Calculations on rhombohedral NbCuF6 [R-3, no. 148] with r2SCAN meta-GGA yield a CBM effective mass of 8.00 m₀.
Calculations on tetragonal Mg3Rb4H10 [I4/mmm, no. 139] with r2SCAN meta-GGA yield an effective mass of electrons in the (001) plane of 0.47 m₀.
Calculations on tetragonal SnPd14Mn [P4/mmm, no. 123] with r2SCAN meta-GGA yield an electric field gradient (EFG) Vzz at manganese nuclei of -0.67 ×10²¹ V/m², an EFG asymmetry parameter η at the Mn site of 0.00, a magnitude of CQ(Mn) of 5.36 MHz, a highest NQR transition frequency for Mn of 1.61 MHz, an electric field gradient (EFG) Vzz at tin nuclei of -1.87 ×10²¹ V/m² and an EFG asymmetry parameter η at the Sn site of 0.00.
With r2SCAN meta-GGA, we obtain for hexagonal Ga3RhSc2 [P6_3/mmc, no. 194] a bulk resistivity times mean free path along the axis where the product is largest of 63.9 ×10⁻¹⁶ Ω m² and a transport spin polarisation of 1 %.
Calculations on orthorhombic Fe5MnV6 [Immm, no. 71] with r2SCAN meta-GGA yield an electric field gradient (EFG) Vzz at manganese nuclei of -0.15 ×10²¹ V/m², an EFG asymmetry parameter η at the Mn site of 0.20, a magnitude of CQ(Mn) of 1.16 MHz and a highest NQR transition frequency for Mn of 0.346 MHz.
With r2SCAN+rVV10, we obtain for triclinic (C4H8O2S2)(C4H6O4) [P-1, no. 2] a S 3p orbital occupancy per atom of 2.8 and a centroid of the occupied S 3p PDOS (E_VBM = 0) of -4.26 eV.
Calculations on Y2AgGa2 [P4/mbm] with r2SCAN meta-GGA yield an ωp of 3.61 eV, a square root of the mean-square Fermi velocity of 4.10 ×10⁵ m/s, a bulk resistivity × electron mean free path of 16.4 ×10⁻¹⁶ Ω m², a lowest Drude plasma frequency of 3.52 eV, a largest principal plasma frequency of 3.79 eV and a ρ × λ (best axis) of 13.8 ×10⁻¹⁶ Ω m².
Calculations on orthorhombic Ru6V5Mg [Immm, no. 71] with r2SCAN meta-GGA yield an E_form of -0.33 eV per atom.
With r2SCAN+U+rVV10, we obtain for monoclinic MnZnKBr5 [C2/c, no. 15] a mh* (2° from c) of 2.9 m₀, an effective mass of holes at 2° to the bc-plane normal of 14 m₀ and an effective hole mass parallel to b of 27 m₀.
Calculations on tetragonal AuCr4V5 [P4/mmm, no. 123] with r2SCAN meta-GGA yield a ħω_p (intraband, unscreened) of 3.75 eV, a minimum unscreened ħω_p over polarizations of 3.11 eV, a lowest plasmon energy ħω_pl of 10.86 eV, a fraction of incident sunlight absorbed by an opaque specimen of 42 %, a light transmittance τv of a 10 nm layer of 15 % and a hyperbolic spectral bandwidth Δ(ħω) of 0.00 eV.
Calculations on monoclinic MoSc5N6 [C2/m, no. 12] with r2SCAN meta-GGA yield a mean Sc Bader volume of 8.5 Å^3, a mean Mo Bader volume of 12.1 Å^3 and a mean N Bader volume of 13.0 Å^3.
Calculations on Ni5Ga [C2/m] with r2SCAN meta-GGA yield an E_form of -0.15 eV per atom.
Calculations on rhombohedral Np3YTl4Se8 [R-3m, no. 166] with r2SCAN+rVV10 yield an E_form of -1.43 eV per atom.
Calculations on orthorhombic CuCo2Zr2 [Immm, no. 71] with r2SCAN meta-GGA yield an elastic constant C11 of 194 GPa, an elastic constant C12 of 118 GPa, an elastic constant C13 of 118 GPa, an elastic constant C22 of 217 GPa, an elastic constant C23 of 99.6 GPa and an elastic constant C33 of 222 GPa.
Calculations on triclinic MoSnF6 [P-1, no. 2] with r2SCAN+U yield a VB1–VB2 splitting in the spin channel of the VBM of 0.18 eV.
Calculations on CH4N6 [P21/c] with r2SCAN+rVV10 shifted to the HSE06 gap yield an optical absorption edge at 1 μm⁻¹ (direct transitions only) of 5.46 eV, a computed energy difference ΔE (absorption onset minus band gap) of 0.07 eV, an optical absorption edge at 10 μm⁻¹ (direct transitions only) of 5.48 eV, a linear absorption coefficient (direct transitions, 589 nm) of 0.00 per μm and an ideal solar cell efficiency for a 0.5 μm thick absorber with direct absorption only of 0.0 %.
Calculations on monoclinic C2H6Br2SSe [P2_1/c, no. 14] with r2SCAN+rVV10 yield an electron DOS effective mass of 3.3 m₀, an effective conduction band density of states (300 K) of 1.5e+20 per cm³, a spacing of the two lowest CBs of 0.00 eV, an effective hole mass of 7.2 m₀, a hole DOS mass mdh of 10 m₀ and an effective density of states in the valence band at 300 K of 8e+20 per cm³.
With r2SCAN meta-GGA, we obtain for KAgPO4 [Pna21] a VB1–VB2 splitting in the spin channel of the VBM of 0.00 eV.
With r2SCAN meta-GGA, we obtain for rhombohedral Ca6N2Se3 [R-3c, no. 167] an E_form of -1.74 eV per atom.
With r2SCAN+rVV10, we obtain for hexagonal BiSr [P6_3/mmc, no. 194] a λ_dip (reflectance) of 620 nm and a reflectivity at the bottom of the spectral dip of 33 %.
Calculations on Li2CuBr4 [C2/m] with r2SCAN+U yield a volume of 23.1 Å^3/atom.
With r2SCAN+rVV10, we obtain for C24H26N8 [P-1] a volume of 8.8 Å^3/atom.
Calculations on monoclinic Sn2In2S5 [C2/m, no. 12] with r2SCAN+rVV10 yield a mean In Bader volume of 17.7 Å^3, a mean Sn Bader volume of 23.1 Å^3 and a mean S Bader volume of 28.8 Å^3.
With r2SCAN meta-GGA, we obtain for orthorhombic Fe5Ca2B4 [Fmmm, no. 69] an imaginary part of the dielectric constant due to interband transitions at 0.5 eV of 26, an imaginary part of the dielectric constant due to interband transitions at 0.75 eV of 26, an imaginary part of the dielectric constant due to interband transitions at 1 eV of 22, an imaginary part of the dielectric constant due to interband transitions at 1.25 eV of 23, an imaginary part of the dielectric constant due to interband transitions at 1.5 eV of 20 and an imaginary part of the dielectric constant due to interband transitions at 2 eV of 15.